DFT results

Compound	Symmetry	System	Functional	Remark	Result
Mo<sub>2</sub>W<sub>2</sub>Se<sub>7</sub>Te	#156	-	GFN1-xTB (tight binding)	-	reciprocal of the direction-averaged inverse hole effective mass 0.738 mₑ; G<sub>H</sub> 36.75 GPa; aggregate Young's modulus Y (VRH) 89.84 GPa; elastic constant C<sub>11</sub> 160.4 GPa; elastic constant C<sub>12</sub> 17.49 GPa
TaBiF<sub>8</sub>	#65	1.5 GPa	PBE+D3(BJ)	doubtful	reciprocal of the direction-averaged inverse hole effective mass 1.246 mₑ
Al<sub>2</sub>GaN<sub>2</sub>P	#4	-	vdW-DF-cx	doubtful	reciprocal of the direction-averaged inverse hole effective mass 0.489 mₑ
Li2PbO2	C2/c	-	mBJ	doubtful	reciprocal of the direction-averaged inverse hole effective mass 1.984 mₑ
ScLiTe<sub>2</sub>	#166	-	PW91	-	reciprocal of the direction-averaged inverse hole effective mass 0.272 mₑ
AlB<sub>3</sub>N<sub>4</sub>	#6	+3.6% [100]/[010] shear strain	GFN1-xTB (tight binding)	doubtful	reciprocal of the direction-averaged inverse hole effective mass 1.307 mₑ
Mg<sub>3</sub>SeTe<sub>2</sub>	#156	-	r²SCAN	-	reciprocal of the direction-averaged inverse hole effective mass 0.508 mₑ; G<sub>H</sub> 14.70 GPa; aggregate Young's modulus Y (VRH) 39.33 GPa; elastic constant C<sub>11</sub> 64.01 GPa; elastic constant C<sub>12</sub> 29.98 GPa
cubic perovskite SnCsBr<sub>3</sub>	-	-	GLLB-SC	-	reciprocal of the direction-averaged inverse hole effective mass 0.106 mₑ
PbRbBr<sub>3</sub>	#221	lattice fixed to that of RbCdBr<sub>3</sub>	PBEsol	doubtful: the gap is so narrow that the bands may be inverted	reciprocal of the direction-averaged inverse hole effective mass 0.025 mₑ
TaLaMg<sub>2</sub>O<sub>6</sub>	#148	-	MS2	doubtful	reciprocal of the direction-averaged inverse hole effective mass 1.721 mₑ
SnSSe	#164	-	PBE+D3(BJ)	-	reciprocal of the direction-averaged inverse hole effective mass 0.742 mₑ
MgZr2O5	Cmcm	-0.75% biaxial strain in the (001) plane	PBE	doubtful	reciprocal of the direction-averaged inverse hole effective mass 1.468 mₑ
AlTaO4	C2/m	-1.2% biaxial strain in the (001) plane	PBEsol	-	reciprocal of the direction-averaged inverse hole effective mass 2.453 mₑ; mean biaxial stress (tension positive) -5.040 GPa
Na<sub>6</sub>O<sub>2</sub>BrI	#123	under biaxial strain of +1% in the (100) plane	PBE+D4	-	reciprocal of the direction-averaged inverse hole effective mass 1.383 mₑ
SnSiO<sub>4</sub>	#187	-	PBEsol	doubtful	reciprocal of the direction-averaged inverse hole effective mass 4.996 mₑ
MnO<sub>2</sub>	#102	ε = +1% along [110], all other strain components zero	PBE	doubtful	reciprocal of the direction-averaged inverse hole effective mass 2.143 mₑ